formula  case  method  remark  ¹⁷O C_Q [MHz]  η (EFG)
amorphous InGaO_x (In/Ga = 2/1)  O atom (bonded to 2 In and 1 Ga at 1.84 to 2.20 Å), defect-free, melt-quenched sample 6  r²SCAN  such values missed their lab check; a learned potential made the glass  3.58  0.86